Calculated properties

[PET-OMAD-S+D3(BJ) (machine-learned potential)] ScBiSe2Te, isolated sheet, bilayer, parallel stacking, Te over Se: interlayer binding energy of the bilayer = 0.451 J/m2